- LiClO$_4$·3H$_2$O [#186]: HSE06 theoretical minimum vertical gap between the valence and conduction bands 7.75 eV, theoretical band gap with SOC 7.75 eV
- Fr$_2$AgBiCl$_6$ [#225]: HSE06 theoretical minimum vertical gap between the valence and conduction bands 3.84 eV, theoretical band gap with SOC 2.30 eV, theoretical min. direct gap (incl. SOC) 2.78 eV
- Ca$_2$GeS$_4$ [#62]: HSE06 theoretical minimum vertical gap between the valence and conduction bands 3.75 eV, theoretical band gap with SOC 3.69 eV
- Rb$_2$SnIBr$_5$ [#107]: HSE06 theoretical minimum vertical gap between the valence and conduction bands 1.73 eV, theoretical band gap with SOC 1.52 eV, theoretical min. direct gap (incl. SOC) 1.52 eV
- Tl$_2$SeBr$_4$Cl$_2$ [#139]: HSE06 theoretical minimum vertical gap between the valence and conduction bands 2.70 eV, theoretical band gap with SOC 2.36 eV, theoretical min. direct gap (incl. SOC) 2.63 eV
- RuAsP [#31]: r2SCAN theoretical minimum vertical gap between the valence and conduction bands 0.98 eV
- thortveitite-type In$_2$Ge$_2$O$_7$ [#12]: GW (G0W0 from r2SCAN) theoretical minimum vertical gap between the valence and conduction bands 4.53 eV, quasi-particle pole strength at the valence band top 0.77, quasiparticle weight at the conduction band minimum 0.84, theoretical band gap with SOC 4.53 eV, theoretical min. direct gap (incl. SOC) 4.53 eV; vs experiment: band gap 4.43 eV
- Ba$_2$Sr$_2$Sb$_2$S [#139]: HSE06 theoretical minimum vertical gap between the valence and conduction bands 1.27 eV, theoretical band gap with SOC 1.03 eV, theoretical min. direct gap (incl. SOC) 1.07 eV
- CaTcO$_4$Br [#12]: r2SCAN theoretical minimum vertical gap between the valence and conduction bands 2.11 eV
- Bi$_2$Sn$_3$Te$_6$ [#166]: GW (G0W0 from r2SCAN) theoretical minimum vertical gap between the valence and conduction bands 0.57 eV, quasi-particle pole strength at the valence band top 0.77, quasiparticle weight at the conduction band minimum 0.77
- Ba$_2$Mg$_2$P$_3$ [#12]: HSE06 theoretical minimum vertical gap between the valence and conduction bands 0.97 eV, theoretical band gap with SOC 0.93 eV
- Cs$_3$TmSc$_2$Te$_6$ [#12]: HSE06 (remark: 4f levels left out) theoretical minimum vertical gap between the valence and conduction bands 2.27 eV, theoretical band gap with SOC 1.36 eV, theoretical min. direct gap (incl. SOC) 1.98 eV